rhombohedral VWCrRh₉ in R3m, no. 160 by r2SCAN => field gradient Vzz (Cr) 0.08 ×10²¹ V/m², field gradient's asymmetry (Cr) 0.00, quadrupole coupling size (Cr) 0.286 MHz, highest NQR line (Cr) 0.143 MHz
hexagonal BaTcO₃ by r2SCAN => formation energy -2.42 eV/atom
orthorhombic V₆AuAl₅ in Immm, no. 71 by r2SCAN => mean Bader charge (V) 0.35 e, mean Bader charge (Au) -2.49 e, mean Bader charge (Al) 0.08 e
tetragonal Y₂AlGe₂ in P4/mbm, no. 127 by r2SCAN => elastic constant (C11) 119 GPa, elastic constant (C12) 51.3 GPa, elastic constant (C13) 61.5 GPa, elastic constant (C33) 157 GPa, elastic constant (C44) 82.4 GPa, elastic constant (C66) 37.3 GPa